Simulation summary

r²SCAN+rVV10 predicts that a surface Ir atom (bonded to O and 9 Ir, and to Zn of the adsorbate; 1.2 Å below the adsorbate-free surface's top heavy atom; one of 3 alike) beside reacted ZnMe2 (split into CH3Zn (on Ir) and CH3 (on Ir)) on Ir(111), with a quarter layer of O in fcc hollows (2×2) (coverage 0.98 per nm²) (remark: other products may be lower) has an internuclear distance of the iridium-oxygen bond of 2.05 Å, a smallest bond length d(Ir–Ir) of 2.65 Å, a longest Ir-Ir bond distance of 2.81 Å and an Ir–Zn bond length to the adsorbate of 2.65 Å.